DFT results

crystal	symmetry	method	result
Li2LaBiSeS3	Pm	LDA	cell volume per atom 21.5 A^3/atom
barium aluminum tantalate	Fm-3m	PBEsol0	calculated energy gap 5.82 eV
Cs2PtH2	I4/mmm	r²SCAN+SOC	calculated energy gap 1.47 eV
W4TaN5	P-6m2	HSE06	E_form -0.25 eV/atom